crystal; space group; method; result; experiment
hexagonal Bi2Ge2Te5; P-3m1; r²SCAN+D4; "density 7.08 g/cm³; energy above competing phases 43 meV/atom"; density 7.17 g/cm³ (trigonal, 293 K, from X-ray cell)
BiLiS2; R-3m, No. 166; r2SCAN; "density 5.40 g/cm³; energy above competing phases -5 meV/atom; cohesive energy 3.29 eV/atom"; -
PtNiGe2; P2_1/m, No. 11; r2SCAN; "density 11.11 g/cm³; energy above competing phases -12 meV/atom; cohesive energy 4.89 eV/atom; states at Fermi level 0.38 per eV per atom"; -
Cs3GeTe3; C2/c, No. 15; r²SCAN+rVV10; "density 4.65 g/cm³; energy above competing phases -66 meV/atom; cohesive energy 3.00 eV/atom"; -
indium vanadate-III; -; r²SCAN+U; "density 4.69 g/cm³; energy above competing phases -44 meV/atom"; InVO4 (phase not stated): density 4.61 g/cm³ (crystalline phase)
MnCaTeO6; P312, No. 149; r²SCAN+U; "density 4.74 g/cm³; energy above competing phases -67 meV/atom"; -
AlCo4Si3; R3, No. 146; r2SCAN; "density 6.61 g/cm³; energy above competing phases 21 meV/atom; cohesive energy 5.04 eV/atom; states at Fermi level 0.30 per eV per atom"; -
V2NiTe2O10; P-1, No. 2; r²SCAN+U; "density 5.35 g/cm³; energy above competing phases -9 meV/atom"; -
MgZn3Te4; I-42m; r²SCAN+rVV10; "density 5.15 g/cm³; energy above competing phases 13 meV/atom; cohesive energy 2.74 eV/atom"; -
V4Mo3Al; P4/mmm; r2SCAN; "density 7.52 g/cm³; energy above competing phases 42 meV/atom; cohesive energy 5.06 eV/atom; states at Fermi level 0.55 per eV per atom"; -
NaCaBr3; R-3; r²SCAN+rVV10; "density 3.30 g/cm³; energy above competing phases 6 meV/atom; cohesive energy 3.65 eV/atom"; -
CsAsTe2; C2/c, No. 15; r²SCAN+rVV10; "density 4.46 g/cm³; energy above competing phases 91 meV/atom; cohesive energy 2.70 eV/atom"; -